DFT results

r2SCAN meta-GGA predicts that P on Si's site next to Sn on Si's site in alpha-quartz SiO2 in P3221 (charge +1, atom: Sn with 4 O at 1.90 to 1.98 Å, part of the defect) has a Bader charge of Sn (ground state) of 2.54 e.
r2SCAN meta-GGA gives carbon on the oxygen site (C_O) in rutile O2Sn in P4_2/mnm, tetragonal (q = +2) (remark: the vacancy's electrons may be shared out unevenly) a Bader charge of Sn (one atom 0.8 Å from the defect's centre) of 1.40 e, a Bader charge of O (mean over 2 atoms 2.1 Å from the defect's centre) of -1.27 e, a Bader charge of O (one atom 2.3 Å from the defect's centre) of -1.27 e, a Bader charge of O (mean over 2 atoms 2.6 Å from the defect's centre) of -1.26 e, a Bader charge of Sn (one atom 3.1 Å from the defect's centre) of 2.56 e and a Bader charge of Sn (one atom 3.2 Å from the defect's centre) of 2.42 e.
r2SCAN meta-GGA predicts that Sn on N's site at the extrinsic stacking fault on (0001) in GaN in P6_3mc, hexagonal (q = -1) has a Bader charge of Sn (on the site nearest the fault plane) of -0.54 e, a distance from Sn to its nearest atom (on the site nearest the fault plane) of 2.326 Å, a Bader charge of Sn (far from the fault) of -0.59 e and a distance from Sn to its nearest atom (far from the fault) of 2.331 Å.
r2SCAN meta-GGA gives Sn-for-W substitution in amorphous W2C (avg. over sites) (remark: a learned potential made the glass) a Bader charge of Sn of 0.39 e, a Bader volume of Sn of 16.6 Å³, a magnetic moment of Sn of 0.0 μB and a distance from Sn to its nearest atom of 2.42 Å.